Computed values

formula & space group & theory & ΔE_f [eV atom⁻¹] \\
\hline
Cs4CaCr3Cl12 & No. 204 & r2SCAN & -2.0 \\
Ba2AgAuAs2 & No. 164 & HSE06 & -1.0 \\